## Ag at the (101̄2)[12̄10] symmetric tilt boundary in hexagonal close-packed Ru, substituting for Ru, 2.92 solute atoms per nm²
PBEsol + Landauer transport results
remark: the same calculation in r2SCAN missed its lab check on pure metals' clean boundaries; may not be converged
increase in resistance-area product over the clean boundary: 0.045 fΩ m²
areal resistance: 0.589 fΩ m²
mean electron reflectivity: 50.5 %
Landauer conductance per unit cross-sectional area: 0.8568 ×10¹⁵ S/m²

## Ti at the Σ3 symmetric tilt GB (coherent twin, plane (112), axis [11̄0]) in bcc Mo, substituting for Mo, 2.74 solute atoms per nm²
LAK + Landauer transport results
remark: the same calculation in r2SCAN missed its lab check on pure metals' clean boundaries; the solute hardly binds there; the solute's site lies off the boundary plane; may not be converged
increase in resistance-area product over the clean boundary: 0.117 fΩ m²
areal resistance: 0.793 fΩ m²
mean electron reflectivity: 47.8 %
Landauer conductance per unit cross-sectional area: 0.6021 ×10¹⁵ S/m²

## C at the Σ27 (115)[1-10] symmetric tilt grain boundary in fcc Cu, interstitial, 3.01 solute atoms per nm²
PBEsol + Landauer transport results
remark: the same calculation in r2SCAN missed its lab check on pure metals' clean boundaries; may depend on the cell's size; the solute changed the boundary's structure; may not be converged
increase in resistance-area product over the clean boundary: 0.234 fΩ m²
areal resistance: 0.355 fΩ m²
mean electron reflectivity: 28.7 %
Landauer conductance per unit cross-sectional area: 0.8078 ×10¹⁵ S/m²